Calculations on the As_Se defect in K2Se [Pnma] with the study of a defect (r2SCAN, against HSE06's band edges) yield an energy of formation of the defect with the Fermi energy at the gap centre, in the growth limit that favours it of 0.73 eV.

Calculations on the neutral V_Se defect in Ba2BiLiSe [P6_3/mmc] (in the selenium-rich limit) with DFT-r2SCAN yield a defect formation enthalpy ΔHf of 5.08 eV.

Calculations on LiPt3 [I4/mmm] with DFT-r2SCAN yield a total magnetic moment per atom of 0.00 Bohr magnetons per atom.

With r2SCAN+rVV10, we obtain for DyS6Y3 [P2_1/m] a shear elastic modulus of 47 GPa and a Young modulus of 120 GPa.

With DFT-r2SCAN, we obtain for a (010)-oriented surface of K2O3Sn [Pnma] (remark: on (010), next to K and O) a kinetic barrier to dissociative adsorption of H2 gas with the r2SCAN meta-GGA of 0.17 eV, a r2SCAN activation energy for dissociation of adsorbed H2 of 0.29 eV, an energy of the H2 dissociation transition state with the r2SCAN functional of 0.17 eV and a DFT-r2SCAN energy of side-by-side H2 dissociation products of 0.04 eV.

With DFT-r2SCAN, we obtain for AgLa2O2P [P3m1] an atomic volume of 19.9 Å³/atom.

With r2SCAN+rVV10, we obtain for BeTe4Zn3 [Pmn2_1] a ΔHf of -0.50 eV per atom.

Calculations on B7F64MnSb7W [Cmm2] with r2SCAN+rVV10 yield a bulk modulus B of 16 GPa.

Calculations on the Fe_Al defect in AlN4PZn2 [Pmn2_1] with the study of a defect (r2SCAN, against HSE06's band edges) yield an energy of formation of the defect with the Fermi energy at the gap centre, in the growth limit that favours it of 1.24 eV.

With r2SCAN+rVV10, against HSE06's band edges, we obtain for the H_i defect in BiI5Sn [C2/m] a donor level below the CBM of 1.11 eV, an EA − EV of 1.13 eV and a trap depth of the deepest defect level, relative to the nearest band edge of 1.11 eV.

Calculations on MgGa2N2 [P63/mmc] with DFT-r2SCAN yield a shear elastic modulus of 112 GPa and a Young modulus of 269 GPa.

With DFT-r2SCAN, we obtain for C7Ta4Zr4 [I4/mmm] an atomic volume of 12.7 Å³/atom.

Calculations on BaIrZn [P6_3/mmc] with DFT-r2SCAN yield a theoretical density of 8.74 g/cm^3, a ΔE vs. competing phases of 109 meV atom⁻¹, a cohesive energy (E_coh) of 3.80 eV per atom and a total DOS at the Fermi energy of 0.47 per eV per atom.

Calculations on As2Be2Co4Na [P4/mmm] with DFT-r2SCAN (remark: the magnetic order is undecided) yield a maximum atomic magnetic moment μ_max of 0.68 μB, a Js of 0.00 T, a magnitude of the spin polarisation of the Fermi-level density of states of 0.00 % and a ferromagnetic stabilization energy relative to the lowest competing magnetic order of -3 meV per magnetic atom.

Calculations on HgMo2Te4 [P-3m1] with HSE06+D3 yield a calculated smallest valence-to-conduction band separation at the same k-point of 1.26 eV, a calculated electronic band gap Eg with SOC included of 0.80 eV, a theoretical density of 8.96 g/cm^3 and a ΔE vs. competing phases of 28 meV atom⁻¹.

Calculations on AlF6Sc [Fm-3m] with DFT-r2SCAN yield a total magnetic moment per atom of 0.00 Bohr magnetons per atom.

Calculations on CaPt17S36 [P2/m] with HSE06+D3 yield an atomic volume of 18.4 Å³/atom.

With DFT-r2SCAN, we obtain for Ag2TiAl [P4mm] (remark: the magnetic order is undecided) a maximum atomic magnetic moment μ_max of 0.71 μB, a Js of 0.00 T, a magnitude of the spin polarisation of the Fermi-level density of states of 0.00 % and a ferromagnetic stabilization energy relative to the lowest competing magnetic order of -2 meV per magnetic atom.

With DFT-r2SCAN, we obtain for Sn5Te6 [R-3m] an atomic volume of 32.7 Å³/atom.

With DFT-r2SCAN, we obtain for C2NbV3 [Imma] a ΔHf of -0.48 eV per atom.

Calculations on ordered SrHf0.5Ti0.5O3 [Pc] with DFT-r2SCAN yield a theoretical density of 6.43 g/cm^3, a ΔE vs. competing phases of 11 meV atom⁻¹ and a cohesive energy (E_coh) of 6.71 eV per atom.

With DFT-r2SCAN, we obtain for Ba2WRe2O12 [P21] an atomic volume of 21.6 Å³/atom.

Calculations on In3N7Nb3Ta12 [P-31m] with DFT-r2SCAN yield a total magnetic moment per atom of 0.00 Bohr magnetons per atom.

Calculations on Al8Ni5Pt5TiZn [I-4m2] with DFT-PBEsol yield an atomic volume of 13.2 Å³/atom.

With DFT-r2SCAN, we obtain for Hf5Nb13Sn8C12 [P2/m] a total magnetic moment per atom of 0.00 Bohr magnetons per atom.

With r2SCAN+rVV10, we obtain for KHf12B16Bi7 [P3m1] a calculated energy gap of 0.00 eV.

With r2SCAN, without spin-orbit coupling, over all directions, we obtain for O5Sb2Si [Cmc2_1] an electron effective mass of 0.52 m0.

Calculations on a (100)-oriented surface of GaMn2Ni3 [C2/m] (slab: large) with RPBE yield an E_ads(C) from RPBE of 1.84 eV, an E_ads(O) from RPBE of 0.07 eV and a ΔE_C* − ΔE_O* (RPBE) of 1.77 eV.

Calculations on PdSi9 [R-3m] with DFT-r2SCAN yield a ΔHf of -0.06 eV per atom.

Calculations on Al6Cd2Te11 [C2] with DFT-HSE06 yield a calculated smallest valence-to-conduction band separation at the same k-point of 2.42 eV and a calculated electronic band gap Eg with SOC included of 2.20 eV.

Calculations on As3OsPt3Sb3Te2 [R3] with r2SCAN+rVV10 yield an atomic volume of 20.9 Å³/atom.

With DFT-r2SCAN, we obtain for O13Rb4W4 [P4/mmm] an atomic volume of 13.7 Å³/atom.